DFT results

When CuTa2W5 (Pm, no. 6) (on the lattice of TiTa2W5) is calculated with DFT (r2SCAN), the density of states within about 0.2 eV of the Fermi energy is 0.534 states/eV per atom.

We ran v2-sregTM on TaV5C4 (P4/m, no. 83) and found that its density of states within about 0.2 eV of the Fermi energy is 0.524 states/eV per atom.

When Au4In3Sb (I4/mmm, no. 139) is calculated with DFT (PBEsol), the density of states within about 0.2 eV of the Fermi energy is 0.406 states/eV per atom.

We ran WC on V5RuGe2 (P-4m2) (-2.4% uniaxial strain along [100], other dimensions held) and found that its density of states within about 0.2 eV of the Fermi energy is 0.548 states/eV per atom.